DFT results

* In₂Si₂O₇ in C2/m, Rh on the Si site (Rh_Si), 1 in 6: DFT-r2SCAN substitution energy 8.66 eV
* Ba2YPd3Sb4 in C222, Pt substituting for Pd (4-fold site), 1 in 9: r²SCAN+SOC (remark: doubtful: it includes the strain energy of another functional's geometry) substitution energy 0.10 eV
* Ga2AlP3 in Pm, Sn substituting for Al (site 1 of 2), 1 in 4: DFT (LDA) (remark: doubtful: it includes the strain energy of another functional's geometry) substitution energy 2.08 eV
* SnCdCu₂S₂Se₂ in Fmm2, Te on the Se site (Te_Se), 1 in 8: PET-OMat-S (machine-learned potential) substitution energy 0.47 eV
* ordered Sn₀.₂₅Ge₀.₇₅S₀.₅Te₀.₅ in Pm, Se on the S site (Se_S) (5-fold site), 1 in 8: DFT-PBEsol substitution energy 0.04 eV
* ZnCd₂Mg₃Te₆ in P-4m2, Sb on the Te site (Sb_Te) (site 2 of 3), 1 in 24: SevenNet-0 (machine-learned potential) substitution energy 1.02 eV
* Al₄Ag in I4/mmm, Cd on the Ag site (Cd_Ag), 1 in 5: WC (remark: doubtful: it includes the strain energy of another functional's geometry) substitution energy 0.57 eV
* Cu2ZnSnSe4 in I-42m, Zr substituting for Sn, 1 in 5: MACE-MPA-0 (machine-learned potential) substitution energy -1.76 eV
* CdSe in Fm-3m, Li on the Cd site (Li_Cd), 1 in 16: DFT-HSE06 (remark: doubtful: it includes the strain energy of another functional's geometry) substitution energy -0.13 eV
* SnPb₂Se₂Te in P-3m1, Bi on the Te site (Bi_Te), 1 in 4: rev-vdW-DF2 (remark: doubtful: it includes the strain energy of another functional's geometry) substitution energy 1.54 eV
* Ca4In2O in I41/amd, Mg substituting for Ca (13-fold site), 1 in 16: MACE-MPA-0 (machine-learned potential) substitution energy 0.68 eV
* hexagonal perovskite Nb₄Ba₅O₁₅, Ga on the Nb site (Ga_Nb) (3-fold site), 1 in 4: DFT-HSE06 (remark: doubtful: it includes the strain energy of another functional's geometry) substitution energy 8.28 eV